PBEsol on r²SCAN+rVV10 geometries run on Ca-site co-substituted CaTiO₃ perovskite (1 Bi + 1 Li, 8-f.u. cell), most stable configuration found, stress-free, Pm symmetry, pseudocubic setting (a ≤ b ≤ c) (remark: not checked against measurements) finished: mean Born effective charge of Ca along a = 2.46 e, mean Born effective charge of Ca along b = 2.41 e, mean Born effective charge of Ca along c = 2.56 e, mean Born effective charge of Bi along a = 4.72 e, mean Born effective charge of Bi along b = 5.04 e, mean Born effective charge of Bi along c = 4.58 e